Computed values

DFT-r2SCAN run on Sm₂As₄O₉ (P1̄, no. 2) finished: stiffness matrix element C45 = -0.1 GPa, stiffness matrix element C46 = 4.4 GPa, stiffness matrix element C56 = -3.9 GPa
r2SCAN+rVV10 run on Ba₄TeSe₃ (Pmmm, no. 47) finished: stiffness matrix element C11 = 66.4 GPa, stiffness matrix element C12 = 11.9 GPa, stiffness matrix element C13 = 36.4 GPa, stiffness matrix element C22 = 89.7 GPa, stiffness matrix element C23 = 11.9 GPa, stiffness matrix element C33 = 66.4 GPa
r2SCAN+U run on SrCo₂P₂O₈ (P1̄, no. 2) finished: stiffness matrix element C24 = 4.1 GPa, stiffness matrix element C25 = -3.1 GPa, stiffness matrix element C26 = -8.9 GPa, stiffness matrix element C34 = -5.6 GPa, stiffness matrix element C35 = 3.6 GPa, stiffness matrix element C36 = -4.6 GPa
r2SCAN+U+rVV10 run on CrCsCl₃ (C2/c, no. 15) finished: stiffness matrix element C46 = 0.4 GPa
DFT-r2SCAN run on WV₃Zr₂ (R3̄m, no. 166) finished: stiffness matrix element C11 = 182 GPa, stiffness matrix element C12 = 111 GPa, stiffness matrix element C13 = 115 GPa, stiffness matrix element C33 = 192 GPa, stiffness matrix element C44 = 27.8 GPa, stiffness matrix element C14 = 3.9 GPa
r2SCAN+rVV10 run on CsLi₂N₃H₆ (Cmcm, no. 63) finished: stiffness matrix element C44 = 6.3 GPa, stiffness matrix element C55 = 0.2 GPa, stiffness matrix element C66 = 14.8 GPa
DFT-r2SCAN run on Pt₃CdO₆ (Cmmm, no. 65) finished: stiffness matrix element C44 = 43.0 GPa, stiffness matrix element C55 = 57.4 GPa, stiffness matrix element C66 = 120 GPa
DFT-r2SCAN run on Zn₂Rh₄MnTi (P4/mmm, no. 123) finished: stiffness matrix element C11 = 329 GPa, stiffness matrix element C12 = 107 GPa, stiffness matrix element C13 = 161 GPa, stiffness matrix element C33 = 265 GPa, stiffness matrix element C44 = 110 GPa, stiffness matrix element C66 = 56.5 GPa
DFT-r2SCAN run on Cr₄Ge₂CN (P3̄m1, no. 164) finished: stiffness matrix element C11 = 266 GPa, stiffness matrix element C12 = 135 GPa, stiffness matrix element C13 = 90.2 GPa, stiffness matrix element C33 = 260 GPa, stiffness matrix element C44 = 106 GPa, stiffness matrix element C14 = 3.8 GPa
DFT-r2SCAN run on MoNa₃N₃ (Cc, no. 9) finished: stiffness matrix element C46 = 4.9 GPa
DFT-r2SCAN run on PtPd₆Mn (Fm3̄m, no. 225) finished: stiffness matrix element C11 = 241 GPa, stiffness matrix element C12 = 160 GPa, stiffness matrix element C44 = 89.1 GPa
DFT-r2SCAN run on Zn₂La₃Ge₄ (C2/m, no. 12) finished: stiffness matrix element C11 = 148 GPa, stiffness matrix element C12 = 43.2 GPa, stiffness matrix element C13 = 31.5 GPa, stiffness matrix element C22 = 152 GPa, stiffness matrix element C23 = 44.2 GPa, stiffness matrix element C33 = 160 GPa